Calculated properties

HSE06 run on CdBe3STe3 (R3m) finished: formation enthalpy = -0.53 eV atom⁻¹
MACE-MPA-0 (machine-learned potential) run on CdMg₂SO₂ (Cm) finished: formation enthalpy = -1.76 eV atom⁻¹
HSE06 run on HfPd₂Cu (I4/mmm) finished: formation enthalpy = -0.76 eV atom⁻¹
TM run on Cd₂Hg₂S₃Te (Pc) (remark: doubtful: it includes the strain energy of another functional's geometry) finished: formation enthalpy = -0.31 eV atom⁻¹
MACE-MPA-0 (machine-learned potential) run on Ir₂CoAl₄ (R-3m) finished: formation enthalpy = -0.77 eV atom⁻¹
HSE06 run on MgLaPtAu (R3m) (remark: doubtful: it includes the strain energy of another functional's geometry) finished: formation enthalpy = -0.94 eV atom⁻¹
SevenNet-l3i5 (machine-learned potential) run on SrCuCl₄ (I4/mcm) (remark: not the ground state) finished: formation enthalpy = -1.49 eV atom⁻¹
PBEsol run on LiGePSe (R3m) finished: formation enthalpy = -0.43 eV atom⁻¹
SevenNet-0+D3(BJ) (machine-learned potential) run on Rb₂NaTlI₄ (P2/m) finished: formation enthalpy = -1.49 eV atom⁻¹
MACE-MPA-0 (machine-learned potential) run on Ga2AlB2N5 (Cm) finished: formation enthalpy = -0.74 eV atom⁻¹
PBEsol run on NbSi₃C₄ (Cm) finished: formation enthalpy = 0.04 eV atom⁻¹
rMS-RPBEl run on Ga₂AlBAs₄ (R3m) finished: formation enthalpy = -0.17 eV atom⁻¹
TPSS run on Pb₂SeS₃ (Fmm2) finished: formation enthalpy = -0.35 eV atom⁻¹
PBEsol run on Mn₃CoRu₅Bi₃ (Imm2) finished: formation enthalpy = 0.29 eV atom⁻¹
HSE06 run on BaAuIn (P-6m2) finished: formation enthalpy = -0.62 eV atom⁻¹
SevenNet-0+D3(BJ) (machine-learned potential) run on La₄Te₃SeCl₄ (Fmm2) finished: formation enthalpy = -2.02 eV atom⁻¹